Crystal & System & Theory & Remark & Result \\
\hline
Zn on Hf's site near the interface of amorphous HfO2 on amorphous In3GaZn2O8 & 5.8 Å into the amorphous HfO2 from interface 2, at a site bonded to 6 O & HSE06 & one site in one model; this method missed its lab check & (0/-2) charge transition level above the a-In3GaZn2O8 VBM 1.30 eV; CTL (0/-2) depth below the a-In3GaZn2O8 CBM 0.97 eV; (0/-2) charge transition level above the a-HfO2 VBM 1.20 eV; CTL (0/-2) depth below the a-HfO2 CBM 4.35 eV \\
a-Al2O3/a-In3GaZn2O8 interface with a nearby oxygen vacancy & in the amorphous Al2O3, 5.2 Å away from interface 1 & TASK & one site in one model; one charge is only metastable; the same calculation in HSE06 missed its lab check & (+1/0) charge transition level above the a-In3GaZn2O8 VBM 2.61 eV \\